First-principles data

crystal; space group; system; functional; result
rhombohedral MgZn4Te5; R3m, No. 160; (11-20) facet, film thickness 4.3 Å; r2SCAN meta-GGA; "average nearest-neighbor distance ⟨d_NN⟩ 2.593 Å; film thickness measured between the outermost atomic centers 3.015 Å; closest atom–atom distance 2.568 Å"
orthorhombic magnesium germanium phosphide (MgGeP2); Pna21, No. 33; (010) facet, film thickness 8.2 Å; PET-MAD-S 1.6 (machine-learned potential); surface energy per unit area 0.70 J/m^2